{"compound": "P at the Σ9 (114)[1-10] symmetric tilt grain boundary in fcc Rh", "system": "one solute atom per 1.23 nm²", "method": "RPBE", "remark": "the same calculation in r2SCAN missed its lab check", "minimum segregation energy over all sites, relative to a substitutional site in bulk Rh (negative if bound) [eV]": -0.89}